Calculated properties

We ran transition-state theory on optB88-vdW//r²SCAN+rVV10 on tricarbonyl(2,3-dimethylbutadiene)ruthenium adsorbed on a full inhibitor layer of acetylacetone (enol) (bound by Hacac → C5H7O2* + ½ H2; 2.5 per nm²), less one molecule per cell, on clean (0001) facet of Ru (cell footprint 1.57 nm², gas pressure set to 10 Pa) (remark: not checked against measurements; it binds more strongly between the inhibitors; the inhibitors move aside, over an unknown barrier; with estimated vibrations) and found that its log10 of the equilibrium fractional coverage by the intact molecule, ignoring reactions (250 °C) is -7.3.

When butylphosphonic acid adsorbed on a-Ta2O5 (4.7 OH/nm²) (cell footprint 1.27 nm², gas pressure set to 10 Pa) is calculated with transition-state theory on rev-vdW-DF2//r²SCAN+rVV10 (remark: not checked against measurements; one patch of a glass that a learned potential made; the slab has a lower form), the log10 of the equilibrium fractional coverage by the intact molecule, ignoring reactions (250 °C) is 0.0.

We ran transition-state theory on r²SCAN+rVV10 on tetrakis(tert-butoxo)hafnium adsorbed on a full inhibitor layer of acetic acid (bound by AcOH + OH* → C2H3O2* + H2O; 3.4 per nm²) on a-SiO2 (4.1 OH/nm²) (cell footprint 1.45 nm², gas pressure set to 10 Pa) (remark: not checked against measurements; one patch of a glass that a learned potential made; the slab has a lower form; with estimated vibrations) and found that its log10 of the equilibrium fractional coverage by the intact molecule, ignoring reactions (250 °C) is -7.4.

We ran transition-state theory on r²SCAN+rVV10 on W(CO)6 adsorbed on a-Si3N4 with 4.3 NH2/nm² and 4.3 NH/nm² (cell footprint 1.16 nm², gas pressure set to 10 Pa) (remark: not checked against measurements; one patch of a glass that a learned potential made; the slab has a lower form) and found that its log10 of the equilibrium fractional coverage by the intact molecule, ignoring reactions (250 °C) is -8.3.

When bis(ethylbenzene)molybdenum adsorbed on a full inhibitor layer of aniline (bound by aniline → C6H6N* + ½ H2; 4.5 per nm²), less one molecule per cell, on clean TiN(100) (cell footprint 1.78 nm², gas pressure set to 10 Pa) is calculated with transition-state theory on rev-vdW-DF2//r²SCAN+rVV10 (remark: not checked against measurements; a structure isn't fully relaxed; with estimated vibrations), the log10 of the equilibrium fractional coverage by the intact molecule, ignoring reactions (250 °C) is -8.2.

We ran transition-state theory on r²SCAN+rVV10 on WF6 adsorbed on a full inhibitor layer of aniline (bound by aniline + OH* → C6H6N* + H2O; 4.5 per nm²) on amorphous Al2O3 with 7.2 OH per nm² (1.11 nm² cell, gas at 10 Pa) (remark: not checked against measurements; one patch of a glass that a learned potential made; the slab has a lower form; with estimated vibrations) and found that its log10 of the equilibrium fractional coverage by the intact molecule, ignoring reactions (400 °C) is -10.2.

When bis(ethylcyclopentadienyl)ruthenium adsorbed on a full inhibitor layer of 1-hexyne (bound by BuCCH → C6H9* + ½ H2; 6.1 per nm²) on clean (111) facet of Cu (cell footprint 1.48 nm², gas pressure set to 10 Pa) is calculated with transition-state theory on r²SCAN+rVV10 (remark: not checked against measurements; with estimated vibrations), the log10 of the equilibrium fractional coverage by the intact molecule, ignoring reactions (250 °C) is -11.2.

We ran transition-state theory on optB88-vdW//r²SCAN+rVV10 on H2 adsorbed on a full inhibitor layer of pyrrole (bound by pyrrole → C4H4N* + ½ H2; 4.6 per nm²) on clean (110) facet of Mo (cell footprint 1.54 nm², gas pressure set to 10 Pa) (remark: r2SCAN+rVV10 missed its lab check on layers' densities and losses) and found that its log10 of the equilibrium fractional coverage by the intact molecule, ignoring reactions (250 °C) is -7.5.

When bis(ethylcyclopentadienyl)ruthenium adsorbed on a full inhibitor layer of acetic acid (bound by AcOH → C2H3O2* + ½ H2; 6.8 per nm²) on bare Co(0001) (1.47 nm² cell, gas at 10 Pa) is calculated with transition-state theory on optB88-vdW//r²SCAN+rVV10 (remark: not checked against measurements; with estimated vibrations), the log10 of the equilibrium fractional coverage by the intact molecule, ignoring reactions (250 °C) is -7.5.

When MoO2Cl2 adsorbed on a full inhibitor layer of bis(dimethylamino)dimethylsilane (bound by SiMe2(NMe2)2 → SiC4H12N* + C2H6N*; 1.3 per nm²), less one molecule per cell, on clean (110) facet of W (cell footprint 1.48 nm², gas pressure set to 10 Pa) is calculated with transition-state theory on r²SCAN+rVV10 (remark: not checked against measurements; with estimated vibrations), the log10 of the equilibrium fractional coverage by the intact molecule, ignoring reactions (400 °C) is 0.0.

When H2 adsorbed on a full inhibitor layer of (dimethylamino)trimethylsilane (bound by SiMe3(NMe2) + H* → SiC3H9* + C2H7N; 2.7 per nm²) on a-WO3 with 4.1 OH/nm² (W native oxide model) (cell footprint 1.46 nm², gas pressure set to 10 Pa) is calculated with transition-state theory on HSE06-D3(BJ)//r²SCAN+rVV10 (remark: r2SCAN+rVV10 missed its lab check on layers' densities and losses; one patch of a glass that a learned potential made), the log10 of the equilibrium fractional coverage by the intact molecule, ignoring reactions (250 °C) is -7.6.

When bis(ethylcyclopentadienyl)ruthenium adsorbed on a full inhibitor layer of 3-hexyne (bound by hexyne + H* → C6H11*; 2.5 per nm²), less one molecule per cell, on a-HfO2 (6.7 OH/nm²) (cell footprint 1.19 nm², gas pressure set to 10 Pa) is calculated with transition-state theory on optB88-vdW//r²SCAN+rVV10 (remark: not checked against measurements; crowded by its periodic images; one patch of a glass that a learned potential made; with estimated vibrations), the log10 of the equilibrium fractional coverage by the intact molecule, ignoring reactions (250 °C) is -2.8.

When tricarbonyl(trimethylenemethane)ruthenium adsorbed on a full inhibitor layer of butylphosphonic acid (bound by BuPO3H2 + OH* → PC4H10O3* + H2O; 4.5 per nm²) on hydroxylated monoclinic ZrO2(-111), with 4.5 bridging OH per nm² (1.33 nm² cell, gas at 10 Pa) is calculated with transition-state theory on optB88-vdW//r²SCAN+rVV10 (remark: not checked against measurements; the reference layer relaxed to a lower form; with estimated vibrations), the log10 of the equilibrium fractional coverage by the intact molecule, ignoring reactions (250 °C) is -6.8.

When tetrakis(ethylmethylamido)hafnium adsorbed on bare Pt(111) (1.07 nm² cell, gas at 10 Pa) is calculated with transition-state theory on rev-vdW-DF2//r²SCAN+rVV10 (remark: this method missed its lab check on desorption; crowded by its periodic images; its electronic state is in doubt), the log10 of the equilibrium fractional coverage by the intact molecule, ignoring reactions (250 °C) is 0.0.